First-principles data

| Formula | Space group | Case | Theory | Total magnetic moment per atom [Bohr magnetons per atom] |
|---|---|---|---|---|
| (10-11) Ge6 Ni6 V1 surface | P6/mmm | 7.5 Å thick | PBEsol | 0.15 |
| Mn2FeGa | Fm-3m | (110) surface, 6.1 Å film | HSE12 | 2.60 |